Computed values

Formula & Symmetry & Case & Functional & Specific surface energy [J/m²] \\
\hline
LiZr2Te3 (0001) surface & P63/mmc & terminated at a different atomic plane & r²SCAN+rVV10 & 0.7 \\
CaLaPtGe (001) surface & Amm2 & - & r²SCAN & 0.7 \\
Ni3GaBi2 (0001) surface & R-3m & nonmagnetic calculation & r²SCAN & 0.7 \\
Hf5Pt19 (11-20) surface & P-62m & - & r²SCAN & 1.9 \\
OsSi & Pm-3m & (211) surface & r²SCAN & 2.2 \\
Heusler ScPd2Ga (111) surface & - & - & GGA-PBE & 1.4 \\
LaScAg2 (111) surface & Fm-3m & - & GGA-PBE & 0.9 \\
NbTc (211) surface & Pm-3m & - & GGA-PBE & 2.9 \\
LaAlN2 (01-12) surface & P3121 & - & r²SCAN+rVV10 & 1.9 \\
Ba2IrPtGa2 (001) surface & P4mm & - & r²SCAN+rVV10 & 0.4 \\
CaAc3 (100) surface & Pm-3m & - & GGA-PBE & 0.6 \\
Ni3Be (100) surface & Pm-3m & - & GGA-PBE & 2.0 \\
LuMgIn (20-21) surface & P-62m & - & GGA-PBE & 1.0 \\
YRhSi (101) surface & Pnma & - & r²SCAN & 1.2 \\
ZnGa8As9 (211) surface & I-4m2 & - & r²SCAN & 0.8 \\
PbSO3 (001) surface & P21/m & - & r²SCAN+rVV10 & 0.4 \\
CsPaO3 (100) surface & Fd-3m & - & r²SCAN+rVV10 & 1.0 \\
Hf2Ga3 (111) surface & Fdd2 & - & r²SCAN & 1.8 \\
LiTlCl4 (011) surface & P21/c & - & r²SCAN+rVV10 & 0.2 \\
AgTi2TaS6 (0001) surface & P-31m & - & r²SCAN+rVV10 & 0.5 \\
LaTiNb3 (001) surface & P4/nmm & - & GGA-PBE & 0.7 \\
Ca6GaBiO2 (110) surface & Fm-3m & - & r²SCAN & 0.8 \\
PdTl2 (331) surface & Fm-3m & - & r²SCAN+rVV10 & 0.8 \\
Rb2Pd2Pt (0001) surface & P-3m1 & - & r²SCAN & 0.1 \\